First-principles data

[DFT-HSE06] Lu4SO7 (Cm): volume = 13.5 Å³/atom
[PET-MAD-S 1.6 (machine-learned potential)] In6Bi2SbSe3 (#12): volume = 27.4 Å³/atom
[r2SCAN+D3(BJ)] HfTaSe (#129): volume = 19.7 Å³/atom
[DFT-HSE06] VCrRh10 (#8): volume = 13.2 Å³/atom
[DFT-PBEsol] AlB2P2Sb (#156): volume = 16.6 Å³/atom
[DFT-PBEsol] HgCd2SSe2 (#1) (remark: doubtful: it relaxed to a cell whose proportions differ from the given one's by over 8%): volume = 27.1 Å³/atom
[DFT-PBEsol] BeSn2ZnTe4 (#2): volume = 25.4 Å³/atom
[DFT-PBEsol] K2Ag2GeSe4 (#70): volume = 26.8 Å³/atom